initially bare rutile TiO2(110), after adsorbing 5.2 HCl per nm² (1.15 nm² cell) was studied in r2SCAN+rVV10 (remark: a rebuilt layer, which a real surface needn't reach; from a provisional projection; sensitive to the slab's thickness), where its mean H-O ICOHP (added H bonded to 1 O) equals -8.88 eV and its mean H-O bond order ICOBI (added H bonded to 1 O) equals 0.70.
Within r2SCAN+rVV10, the initially clean α-Al2O3(0001) surface after adsorption of 15.3 HCl molecules per nm² (surface area of 1.37 nm² per cell) (remark: a rebuilt layer, which a real surface needn't reach; from a provisional projection) is found to have a mean H-O ICOHP (added H bonded to 1 O) of -8.92 eV and a mean H-O bond order ICOBI (added H bonded to 1 O) of 0.72.
Within r2SCAN+rVV10, the initially clean wurtzite ZnO(10-10) surface after adsorption of 0.7 HF molecules per nm² (surface area of 1.34 nm² per cell) (remark: from a provisional projection) is found to have a mean H-O ICOHP (added H bonded to 1 O) of -9.34 eV and a mean H-O bond order ICOBI (added H bonded to 1 O) of 0.80.
MgO(100) (initially clean) + 5.7 HCl(ads) per nm² (surface area of 1.41 nm² per cell) was studied in r2SCAN+rVV10 (remark: a rebuilt layer, which a real surface needn't reach; from a provisional projection), where its mean H-O ICOHP (added H bonded to 1 O) equals -9.46 eV and its mean H-O bond order ICOBI (added H bonded to 1 O) equals 0.76.
Within r2SCAN+rVV10, the hydroxylated (-111) surface of monoclinic HfO2 (2.3 μ1-OH and 2.3 bridging OH per nm²) with 4.6 HCl per nm² adsorbed (surface area of 1.31 nm² per cell) (remark: from a provisional projection) is found to have a mean H-O ICOHP (added H bonded to 1 O) of -8.77 eV and a mean H-O bond order ICOBI (added H bonded to 1 O) of 0.70.
initially clean bixbyite In2O3(111) after adsorption of 5.1 HCl/nm² (surface area of 1.78 nm² per cell) was studied in r2SCAN+rVV10 (remark: a rebuilt layer, which a real surface needn't reach; from a provisional projection), where its mean H-O ICOHP (added H bonded to 1 O) equals -9.01 eV and its mean H-O bond order ICOBI (added H bonded to 1 O) equals 0.76.
siloxane-bridged α-quartz SiO2(0001) with 1.4 HF/nm² adsorbed on the bare surface (surface area of 1.44 nm² per cell) was studied in r2SCAN+rVV10 (remark: a rebuilt layer, which a real surface needn't reach; from a provisional projection), where its mean H-O ICOHP (added H bonded to 1 O) equals -9.62 eV and its mean H-O bond order ICOBI (added H bonded to 1 O) equals 0.72.
HBr/a-InGaZnO4 (coverage 0.9 nm⁻², clean starting surface) (surface area of 1.16 nm² per cell) was studied in r2SCAN+rVV10 (remark: from a provisional projection; one patch of a glass that a learned potential made), where its mean H-O ICOHP (added H bonded to 1 O) equals -9.12 eV and its mean H-O bond order ICOBI (added H bonded to 1 O) equals 0.75.